First-principles data

According to PBEsol + Boltzmann transport with a constant mean free path, rock-salt PSn in Fm-3m (r2SCAN-relaxed structure) (remark: the same calculation in r2SCAN missed its lab check) has an ordinary weak-field Hall coefficient at 295 K (negative if electron-like) of -2.32 ×10⁻¹⁰ m³/C.

According to r²SCAN+rVV10//rev-vdW-DF2, CH3NC(ads) on CoAl(110) with Al/Co termination (remark: the same calculation in rev-vdW-DF2 missed its lab check; the slab's lower magnetic state isn't used) has a formation energy (against CH4(g), NH3(g) and H2(g)) of 2.13 eV.